According to r²SCAN+rVV10, HfCl4 adsorbed on a full inhibitor layer of bis(dimethylamino)dimethylsilane (bound by SiMe2(NMe2)2 + H* → SiC4H12N* + C2H7N; 2.0 per nm²), less one molecule per cell, on β-Si3N4(0001) slab carrying 6.0 OH and 6.0 NH surface groups per nm² (1.50 nm² surface unit cell) (remark: not checked against measurements; includes a rearrangement of the surface; the slab has a lower form) has an adsorption energy for molecular (undissociated) adsorption, negative if favourable of -1.65 eV.

At the r²SCAN+rVV10 level, HfI4 adsorbed on a full inhibitor layer of butylphosphonic acid (bound by BuPO3H2 + OH* → PC4H10O3* + H2O; 3.4 per nm²), less one molecule per cell, on amorphous SiO2 with 4.1 OH/nm² (1.45 nm² surface unit cell) (remark: not checked against measurements; one patch of a glass that a learned potential made; the slab has a lower form) shows an adsorption energy for molecular (undissociated) adsorption, negative if favourable of -2.17 eV.

At the optB88-vdW//r²SCAN+rVV10 level, 3-hexyne adsorbed on bare (100) face of TiN (1.16 nm² surface unit cell) (remark: not checked against measurements) shows an adsorption energy for molecular (undissociated) adsorption, negative if favourable of -0.95 eV.

According to optB88-vdW//r²SCAN+rVV10, (dimethylamino)dimethyl(3,3,3-trifluoropropyl)silane adsorbed on W(110) (clean surface) (1.13 nm² surface unit cell) (remark: not checked against measurements) has an adsorption energy for molecular (undissociated) adsorption, negative if favourable of -1.30 eV.

At the r²SCAN+rVV10 level, tetrakis(dimethylamido)hafnium adsorbed on a full inhibitor layer of butanethiol (bound by BuSH → C4H9S* + ½ H2; 5.7 per nm²) on bare Ru(0001) (1.57 nm² cell) (remark: not checked against measurements) shows an adsorption energy for molecular (undissociated) adsorption, negative if favourable of -0.58 eV.

According to r²SCAN+rVV10, Mo(CO)6 adsorbed on a full inhibitor layer of (dimethylamino)trimethylsilane (bound by SiMe3(NMe2) + H* → SiC3H9* + C2H7N; 2.7 per nm²) on amorphous Al2O3 with 7.2 OH per nm² (1.11 nm² cell) (remark: not checked against measurements; one patch of a glass that a learned potential made; the slab has a lower form) has an adsorption energy for molecular (undissociated) adsorption, negative if favourable of -0.63 eV.

According to rev-vdW-DF2//r²SCAN+rVV10, MoO2Cl2 adsorbed on a full inhibitor layer of pivalic acid (bound by tBuCOOH → C5H9O* + O* + ½ H2; 2.6 per nm²), less one molecule per cell, on Mo(110) (clean surface) (1.54 nm² surface unit cell) (remark: not checked against measurements) has an adsorption energy for molecular (undissociated) adsorption, negative if favourable of -3.79 eV.

According to HSE06-D3(BJ)//r²SCAN+rVV10, bis(cyclopentadienyl)dimethylhafnium adsorbed on a full inhibitor layer of (dimethylamino)trimethylsilane (bound by SiMe3(NMe2) + H* → SiC3H9* + C2H7N; 2.5 per nm²), less one molecule per cell, on amorphous HfO2 with 6.7 OH per nm² (1.19 nm² cell) (remark: not checked against measurements; one patch of a glass that a learned potential made) has an adsorption energy for molecular (undissociated) adsorption, negative if favourable of -1.28 eV.

According to r²SCAN+rVV10, isopropoxodimethylaluminium adsorbed on a full inhibitor layer of acetic acid (bound by AcOH → C2H3O2* + ½ H2; 6.7 per nm²) on Cu(111) (clean surface) (1.48 nm² surface unit cell) (remark: not checked against measurements; the inhibitors move aside, over an unknown barrier) has an adsorption energy for molecular (undissociated) adsorption, negative if favourable of -0.78 eV.